First-principles data

* free pair of neutral sodium and tantalum atoms, lowest electronic state found, head-on collision, by centre-of-mass energy: scalar-relativistic LDA (remark: not checked against measurements) internuclear separation at closest approach for E = 300 eV 0.734 Å, internuclear separation at closest approach for E = 1000 eV 0.523 Å, internuclear separation at closest approach for E = 3000 eV 0.360 Å